Calculated properties

According to DD-PBE0, N on O's site in amorphous In-Ga-Zn oxide (In:Ga:Zn = 1:1:4) (at an O site originally bonded to Zn at 1.91 Å, Zn at 1.95 Å, Zn at 1.96 Å, In at 2.18 Å) (remark: a learned potential made the glass; not checked against measurements, and a related check on crystals missed; one site in one model) has an incorporation energy of ½N2 into the O vacancy (initial charge 0, final charge -1, Fermi energy at the CBM, negative if exothermic) of 0.45 eV and an incorporation energy of ½N2 into the O vacancy (initial charge +2, final charge -1, Fermi energy at the CBM, negative if exothermic) of -0.60 eV.
At the DD-PBE0 level, substitutional N on the O site in amorphous In-Ga-O (In:Ga = 3:1) (at an O site originally bonded to Ga at 1.97 Å, In at 2.12 Å, In at 2.19 Å, In at 2.32 Å) (remark: a learned potential made the glass; not checked against measurements, and a related check on crystals missed; one site in one model) shows an incorporation energy of ½N2 into the O vacancy (initial charge +2, final charge -1, Fermi energy at the CBM, negative if exothermic) of 1.42 eV.
According to HSE06 hybrid DFT, the O-site Cl dopant in amorphous InGaZnO (In/Ga/Zn = 2/1/2) (at an O site originally bonded to Ga at 1.80 Å, Zn at 1.96 Å, In at 2.10 Å) (remark: a learned potential made the glass; not checked against measurements; one site in one model) has an incorporation energy of ½Cl2 into the O vacancy (initial charge 0, final charge +1, Fermi energy at the CBM, negative if exothermic) of -1.29 eV and an incorporation energy of ½Cl2 into the O vacancy (initial charge +2, final charge +1, Fermi energy at the CBM, negative if exothermic) of -1.76 eV.
According to HISS, the O-site N dopant in amorphous InGaZnO (In/Ga/Zn = 10/1/1) (at an O site originally bonded to In at 2.07 Å, In at 2.10 Å, In at 2.16 Å) (remark: a learned potential made the glass; not checked against measurements, and a related check on crystals missed; one site in one model) has an incorporation energy of ½N2 into the O vacancy (initial charge 0, final charge -1, Fermi energy at the CBM, negative if exothermic) of 1.00 eV and an incorporation energy of ½N2 into the O vacancy (initial charge +2, final charge -1, Fermi energy at the CBM, negative if exothermic) of 1.07 eV.
At the DD-PBE0 level, the F_O defect in melt-quenched amorphous InGaZnO4 (quench rate: 3 K/ps) (mean over sites) (remark: a learned potential made the glass; not checked against measurements) shows an incorporation energy of ½F2 into the O vacancy (initial charge 0, final charge +1, Fermi energy at the CBM, negative if exothermic) of -4.03 eV and an incorporation energy of ½F2 into the O vacancy (initial charge +2, final charge +1, Fermi energy at the CBM, negative if exothermic) of -5.09 eV.
At the HISS level, substitutional N on the O site in amorphous In-Zn-O (In:Zn = 5:1) (at an O site originally bonded to In at 2.06 Å, In at 2.13 Å, In at 2.24 Å) (remark: a learned potential made the glass; not checked against measurements, and a related check on crystals missed; one site in one model) shows an incorporation energy of ½N2 into the O vacancy (initial charge 0, final charge -1, Fermi energy at the CBM, negative if exothermic) of 0.93 eV.
According to HISS, the O-site Cl dopant in amorphous InGaZnO (In/Ga/Zn = 5/1/3) (at an O site originally bonded to Ga at 1.88 Å, In at 2.16 Å, In at 2.18 Å, In at 2.23 Å) (remark: a learned potential made the glass; not checked against measurements; one site in one model) has an incorporation energy of ½Cl2 into the O vacancy (initial charge 0, final charge +1, Fermi energy at the CBM, negative if exothermic) of -0.63 eV and an incorporation energy of ½Cl2 into the O vacancy (initial charge +2, final charge +1, Fermi energy at the CBM, negative if exothermic) of -0.39 eV.
At the HISS level, the N_O defect in amorphous Ga2O3 (at an O site originally bonded to Ga at 1.81 Å, Ga at 1.89 Å, Ga at 1.90 Å) (remark: a learned potential made the glass; not checked against measurements, and a related check on crystals missed; one site in one model) shows an incorporation energy of ½N2 into the O vacancy (initial charge 0, final charge -1, Fermi energy at the CBM, negative if exothermic) of -1.02 eV and an incorporation energy of ½N2 into the O vacancy (initial charge +2, final charge -1, Fermi energy at the CBM, negative if exothermic) of -4.89 eV.
According to HSE06 hybrid DFT, substitutional N on the O site in amorphous In-Zn-O (In:Zn = 1:3) (at an O site originally bonded to Zn at 1.93 Å, Zn at 2.02 Å, Zn at 2.03 Å, In at 2.11 Å) (remark: a learned potential made the glass; not checked against measurements, and a related check on crystals missed; one site in one model) has an incorporation energy of ½N2 into the O vacancy (initial charge 0, final charge -1, Fermi energy at the CBM, negative if exothermic) of 0.34 eV and an incorporation energy of ½N2 into the O vacancy (initial charge +2, final charge -1, Fermi energy at the CBM, negative if exothermic) of 0.06 eV.
At the HSE06 (relaxed in HSE06) level, substitutional N on the O site in amorphous In-Ga-O (In:Ga = 1:5) (at an O site originally bonded to Ga at 1.85 Å, Ga at 1.90 Å, Ga at 1.91 Å) (remark: a learned potential made the glass; not checked against measurements, and a related check on crystals missed; one site in one model) shows an incorporation energy of ½N2 into the O vacancy (initial charge 0, final charge -1, Fermi energy at the CBM, negative if exothermic) of -1.91 eV and an incorporation energy of ½N2 into the O vacancy (initial charge +2, final charge -1, Fermi energy at the CBM, negative if exothermic) of -2.56 eV.
According to r2SCAN meta-GGA, Cl on O's site in amorphous In-Ga-Zn oxide (In:Ga:Zn = 2:3:1) (at an O site originally bonded to Ga at 1.84 Å, Ga at 1.85 Å, In at 2.16 Å) (remark: a learned potential made the glass; not checked against measurements; one site in one model) has an incorporation energy of ½Cl2 into the O vacancy (initial charge 0, final charge +1, Fermi energy at the CBM, negative if exothermic) of -2.26 eV and an incorporation energy of ½Cl2 into the O vacancy (initial charge +2, final charge +1, Fermi energy at the CBM, negative if exothermic) of -2.35 eV.
According to HSE06 (relaxed in HSE06), the O-site N dopant in amorphous InGaZnO (In/Ga/Zn = 3/1/1) (at an O site originally bonded to In at 2.09 Å, In at 2.12 Å, In at 2.15 Å) (remark: a learned potential made the glass; not checked against measurements, and a related check on crystals missed; one site in one model) has an incorporation energy of ½N2 into the O vacancy (initial charge +2, final charge -1, Fermi energy at the CBM, negative if exothermic) of 1.83 eV.
According to HSE06 (relaxed in HSE06), N on O's site in amorphous In-Zn oxide (In:Zn = 2:1) (at an O site originally bonded to In at 2.10 Å, In at 2.18 Å, In at 2.26 Å, In at 2.26 Å) (remark: a learned potential made the glass; not checked against measurements, and a related check on crystals missed; one site in one model) has an incorporation energy of ½N2 into the O vacancy (initial charge 0, final charge -1, Fermi energy at the CBM, negative if exothermic) of 1.21 eV and an incorporation energy of ½N2 into the O vacancy (initial charge +2, final charge -1, Fermi energy at the CBM, negative if exothermic) of 1.91 eV.
According to HISS, F on O's site in amorphous In-Zn oxide (In:Zn = 1:2) (at an O site originally bonded to Zn at 1.95 Å, Zn at 2.03 Å, In at 2.12 Å, In at 2.51 Å) (remark: a learned potential made the glass; not checked against measurements; one site in one model) has an incorporation energy of ½F2 into the O vacancy (initial charge 0, final charge +1, Fermi energy at the CBM, negative if exothermic) of -4.58 eV and an incorporation energy of ½F2 into the O vacancy (initial charge +2, final charge +1, Fermi energy at the CBM, negative if exothermic) of -4.93 eV.
According to HSE06 (relaxed in HSE06), the O-site N dopant in amorphous InGaZnO (In/Ga/Zn = 4/1/1) (at an O site originally bonded to In at 2.12 Å, In at 2.15 Å, In at 2.17 Å, In at 2.20 Å) (remark: a learned potential made the glass; not checked against measurements, and a related check on crystals missed; one site in one model) has an incorporation energy of ½N2 into the O vacancy (initial charge 0, final charge -1, Fermi energy at the CBM, negative if exothermic) of 0.58 eV and an incorporation energy of ½N2 into the O vacancy (initial charge +2, final charge -1, Fermi energy at the CBM, negative if exothermic) of 1.69 eV.
At the HISS level, F on O's site in amorphous In-Ga-Zn oxide (In:Ga:Zn = 1:3:6) (at an O site originally bonded to Ga at 1.84 Å, Zn at 1.99 Å, Zn at 2.01 Å, Zn at 2.07 Å) (remark: a learned potential made the glass; not checked against measurements; one site in one model) shows an incorporation energy of ½F2 into the O vacancy (initial charge 0, final charge +1, Fermi energy at the CBM, negative if exothermic) of -4.59 eV and an incorporation energy of ½F2 into the O vacancy (initial charge +2, final charge +1, Fermi energy at the CBM, negative if exothermic) of -5.30 eV.
According to HSE06 (relaxed in HSE06), the O-site Cl dopant in amorphous InGaZnO (In/Ga/Zn = 1/2/1) (at an O site originally bonded to Ga at 1.95 Å, Ga at 1.98 Å, Zn at 2.03 Å, In at 2.16 Å) (remark: a learned potential made the glass; not checked against measurements; one site in one model) has an incorporation energy of ½Cl2 into the O vacancy (initial charge 0, final charge +1, Fermi energy at the CBM, negative if exothermic) of -1.84 eV and an incorporation energy of ½Cl2 into the O vacancy (initial charge +2, final charge +1, Fermi energy at the CBM, negative if exothermic) of -2.32 eV.
According to HSE06 (relaxed in HSE06), substitutional F on the O site in amorphous In-Ga-O (In:Ga = 2:1) (at an O site originally bonded to Ga at 1.83 Å, In at 2.03 Å, In at 2.11 Å) (remark: a learned potential made the glass; not checked against measurements; one site in one model) has an incorporation energy of ½F2 into the O vacancy (initial charge 0, final charge +1, Fermi energy at the CBM, negative if exothermic) of -4.39 eV and an incorporation energy of ½F2 into the O vacancy (initial charge +2, final charge +1, Fermi energy at the CBM, negative if exothermic) of -4.09 eV.
According to HSE06 (relaxed in HSE06), substitutional N on the O site in amorphous In-Ga-O (In:Ga = 1:2) (mean over sites) (remark: a learned potential made the glass; not checked against measurements, and a related check on crystals missed) has an incorporation energy of ½N2 into the O vacancy (initial charge 0, final charge -1, Fermi energy at the CBM, negative if exothermic) of -0.18 eV and an incorporation energy of ½N2 into the O vacancy (initial charge +2, final charge -1, Fermi energy at the CBM, negative if exothermic) of -0.63 eV.
At the r2SCAN meta-GGA level, F on O's site in amorphous In-Ga-Zn oxide (In:Ga:Zn = 2:1:1) (at an O site originally bonded to Zn at 1.91 Å, Zn at 1.95 Å, In at 2.18 Å, In at 2.28 Å) (remark: a learned potential made the glass; not checked against measurements; one site in one model) shows an incorporation energy of ½F2 into the O vacancy (initial charge 0, final charge +1, Fermi energy at the CBM, negative if exothermic) of -5.05 eV and an incorporation energy of ½F2 into the O vacancy (initial charge +2, final charge +1, Fermi energy at the CBM, negative if exothermic) of -4.60 eV.
At the DD-PBE0 level, substitutional F on the O site in amorphous Ga-Zn-O (Ga:Zn = 1:1) (at an O site originally bonded to Ga at 1.84 Å, Ga at 1.86 Å, Zn at 1.94 Å) (remark: a learned potential made the glass; not checked against measurements; one site in one model) shows an incorporation energy of ½F2 into the O vacancy (initial charge 0, final charge +1, Fermi energy at the CBM, negative if exothermic) of -2.99 eV and an incorporation energy of ½F2 into the O vacancy (initial charge +2, final charge +1, Fermi energy at the CBM, negative if exothermic) of -5.16 eV.
According to HSE06 hybrid DFT, the O-site F dopant in amorphous InGaZnO (In/Ga/Zn = 1/3/2) (at an O site originally bonded to Ga at 1.84 Å, Zn at 1.98 Å, Ga at 2.01 Å, Zn at 2.16 Å) (remark: a learned potential made the glass; not checked against measurements; one site in one model) has an incorporation energy of ½F2 into the O vacancy (initial charge 0, final charge +1, Fermi energy at the CBM, negative if exothermic) of -3.81 eV and an incorporation energy of ½F2 into the O vacancy (initial charge +2, final charge +1, Fermi energy at the CBM, negative if exothermic) of -3.92 eV.
At the r2SCAN meta-GGA level, the O-site F dopant in amorphous InGaZnO (In/Ga/Zn = 3/2/1) (at an O site originally bonded to Ga at 1.98 Å, Ga at 2.11 Å, In at 2.12 Å, In at 2.19 Å) (remark: a learned potential made the glass; not checked against measurements; one site in one model) shows an incorporation energy of ½F2 into the O vacancy (initial charge 0, final charge +1, Fermi energy at the CBM, negative if exothermic) of -4.69 eV and an incorporation energy of ½F2 into the O vacancy (initial charge +2, final charge +1, Fermi energy at the CBM, negative if exothermic) of -4.50 eV.